DFT results

HSE06 hybrid DFT predicts that a substitutional tungsten impurity at the hafnium site paired with a substitutional sulfur impurity at the oxygen site in monoclinic hafnium oxide (P21/c) (charge +1, spin 1/2, on the O site with 4 Hf at a mean 2.20 Å, about C1 symmetry, nucleus: Hf with 7 O at 2.05 to 2.24 Å, 3.42 Å from the atom with the most spin) has a Voronoi atomic spin population ρ of 0.006 electrons, a s-orbital spin population in the atom's PAW sphere of 0.001 electrons, a p-projected spin magnetization within the atom's PAW sphere of 0.001 electrons and a d-projected spin magnetization within the atom's PAW sphere of 0.005 electrons.